PbCaSr2Se4 (space group P2/m, no. 10) was studied in MACE-MPA-0 (machine-learned potential), where its volume equals 29.9 Å³/atom.
A neutral Mo vacancy (next to 1 Mo and 11 Pd) in Pd13Mo3 (space group Amm2, no. 38) (supercell size: 32 atoms) was studied in MS1, where its density of states within about 0.4 eV of the Fermi level equals 0.960 states/eV per atom.